{"compound": "a-Si3N4 surface bearing 4.3 NH2 groups and 4.3 NH groups per nm²", "system": "MoCl5 adsorbed on a full inhibitor layer of 1,2,4-triazole (bound by triazole + NH2* → C2H2N3* + NH3; 3.4 per nm²), less one molecule per cell,, lateral cell area: 1.16 nm²", "method": "rev-vdW-DF2//r2SCAN+rVV10", "remark": "not checked against measurements; one patch of a glass that a learned potential made; the slab has a lower form", "adsorption energy for molecular (undissociated) adsorption, negative if favourable [eV]": -1.47}
{"compound": "a-Al2O3 (7.2 OH/nm²)", "system": "tricarbonyl(trimethylenemethane)ruthenium adsorbed on a full inhibitor layer of butylphosphonic acid (bound by BuPO3H2 + OH* → PC4H10O3* + H2O; 5.4 per nm²), less one molecule per cell,, lateral cell area: 1.11 nm²", "method": "r2SCAN+rVV10", "remark": "not checked against measurements; one patch of a glass that a learned potential made; the reference layer relaxed to a lower form; the slab has a lower form", "adsorption energy for molecular (undissociated) adsorption, negative if favourable [eV]": -0.60}
{"compound": "clean TiN(100) surface", "system": "tricarbonyl(1,3-cyclohexadiene)ruthenium adsorbed on a full inhibitor layer of bis(dimethylamino)dimethylsilane (bound by SiMe2(NMe2)2 → SiC4H12N* + C2H6N*; 1.1 per nm²), lateral cell area: 1.78 nm²", "method": "rev-vdW-DF2//r2SCAN+rVV10", "remark": "not checked against measurements", "adsorption energy for molecular (undissociated) adsorption, negative if favourable [eV]": -0.43}
{"compound": "clean tungsten (110) surface", "system": "acetylacetone (enol) adsorbed, lateral cell area: 1.13 nm²", "method": "rev-vdW-DF2//r2SCAN+rVV10", "remark": "this method missed its lab check on desorption", "adsorption energy for molecular (undissociated) adsorption, negative if favourable [eV]": -2.61}
{"compound": "a-HfO2 (6.7 OH/nm²)", "system": "thiophene adsorbed, lateral cell area: 1.19 nm²", "method": "HSE06-D3(BJ)//r2SCAN+rVV10", "remark": "not checked against measurements; one patch of a glass that a learned potential made", "adsorption energy for molecular (undissociated) adsorption, negative if favourable [eV]": -0.97}
{"compound": "bare Ru(0001)", "system": "tricarbonyl(trimethylenemethane)ruthenium adsorbed on a full inhibitor layer of pivalic acid (bound by tBuCOOH → C5H9O2* + ½ H2; 3.8 per nm²), less one molecule per cell,, 1.57 nm² cell", "method": "r2SCAN+rVV10", "remark": "not checked against measurements; it binds more strongly between the inhibitors", "adsorption energy for molecular (undissociated) adsorption, negative if favourable [eV]": -0.56}
{"compound": "a-SiO2 (4.1 OH/nm²)", "system": "(cyclopentadienyl)tris(dimethylamido)hafnium adsorbed on a full inhibitor layer of butanoic acid (bound by nPrCOOH + OH* → C4H7O2* + H2O; 3.4 per nm²), lateral cell area: 1.45 nm²", "method": "ωB97M-V//r2SCAN+rVV10", "remark": "not checked against measurements; one patch of a glass that a learned potential made; the slab has a lower form", "adsorption energy for molecular (undissociated) adsorption, negative if favourable [eV]": -0.97}
{"compound": "bare Si(100), with buckled dimers (p(2×2))", "system": "PH3 adsorbed, 1.18 nm² cell", "method": "r2SCAN+rVV10", "adsorption energy for molecular (undissociated) adsorption, negative if favourable [eV]": -1.29}
{"compound": "clean molybdenum (110) surface", "system": "Mo(CO)6 adsorbed on a full inhibitor layer of trimethoxy(phenyl)silane (bound by SiPh(OMe)3 → SiC9H13O3* + ½ H2; 1.3 per nm²), less one molecule per cell,, lateral cell area: 1.54 nm²", "method": "r2SCAN+rVV10", "remark": "not checked against measurements; the adsorbed molecule has taken so much charge that it has all but reacted", "adsorption energy for molecular (undissociated) adsorption, negative if favourable [eV]": -5.32}
{"compound": "Cu2O(100) with 5.6×10¹⁴ cm⁻² bridging OH (copper native oxide model)", "system": "tetrakis(dimethylamido)hafnium adsorbed on a full inhibitor layer of acetic acid (bound by AcOH + OH* → C2H3O2* + H2O; 5.6 per nm²), lateral cell area: 1.43 nm²", "method": "optB88-vdW//r2SCAN+rVV10", "remark": "not checked against measurements", "adsorption energy for molecular (undissociated) adsorption, negative if favourable [eV]": -0.62}
{"compound": "4H-SiC(0001) with each outermost Si atom capped by a single OH", "system": "HfCl4 adsorbed, lateral cell area: 0.98 nm²", "method": "ωB97M-V//r2SCAN+rVV10", "remark": "not checked against measurements; on the hexagonally stacked one of this polytype's two terraces", "adsorption energy for molecular (undissociated) adsorption, negative if favourable [eV]": -1.27}
{"compound": "hydrogen-passivated Si0.5Ge0.5(100)-(2×1) surface with a single H on every dimer atom", "system": "butanethiol adsorbed, lateral cell area: 1.22 nm²", "method": "optB88-vdW//r2SCAN+rVV10", "remark": "not checked against measurements; one random arrangement of the alloy", "adsorption energy for molecular (undissociated) adsorption, negative if favourable [eV]": -0.51}
{"compound": "hydroxylated monoclinic ZrO2(-111) facet bearing 4.5 bridging OH groups per square nanometer", "system": "tricarbonyl(trimethylenemethane)ruthenium adsorbed on a full inhibitor layer of acetylacetone (enol) (bound by Hacac + OH* → C5H7O2* + H2O; 3.0 per nm²), less one molecule per cell,, lateral cell area: 1.33 nm²", "method": "r2SCAN+rVV10", "remark": "not checked against measurements; the reference layer relaxed to a lower form", "adsorption energy for molecular (undissociated) adsorption, negative if favourable [eV]": -0.60}
{"compound": "bare Cu(111)", "system": "tetrakis(ethylmethylamido)hafnium adsorbed on a full inhibitor layer of ethanol (bound by EtOH → C2H5O* + ½ H2; 4.7 per nm²), 1.48 nm² cell", "method": "r2SCAN+rVV10", "remark": "not checked against measurements", "adsorption energy for molecular (undissociated) adsorption, negative if favourable [eV]": -0.73}
{"compound": "amorphous TiO2 with 4.1 OH per nm²", "system": "H2O adsorbed on a full inhibitor layer of butylphosphonic acid (bound by BuPO3H2 + OH* → PC4H10O3* + H2O; 3.4 per nm²), 1.46 nm² cell", "method": "ωB97M-V//r2SCAN+rVV10", "remark": "r2SCAN+rVV10 missed its lab check on layers' densities and losses; one patch of a glass that a learned potential made", "adsorption energy for molecular (undissociated) adsorption, negative if favourable [eV]": -0.59}
{"compound": "CoSi2(111) terminating in a Si-Co-Si sandwich layer, without adsorbates", "system": "tetrakis(dimethylamido)hafnium adsorbed, lateral cell area: 1.10 nm²", "method": "RPBE//r2SCAN+rVV10", "remark": "not checked against measurements", "adsorption energy for molecular (undissociated) adsorption, negative if favourable [eV]": -0.08}